Crystal; Symmetry; System; Theory; Electronic DOS in a window of about ±0.2 eV centered on the Fermi energy [states/eV per atom]; Near-EF spin polarization [%]; Maximum local spin moment [μB]
MoPt₃; Pm3̄m; biaxially strained by -1.5% in the (001) plane; hybrid DFT (HSE06); 0.519; 73.15; 1.870